DFT results

SCAN gives AgAuInPd3 in P3m1, #156 (in the Pd3AgCuIn lattice) a N(E) within ~0.2 eV of EF of 0.331 states/eV per atom.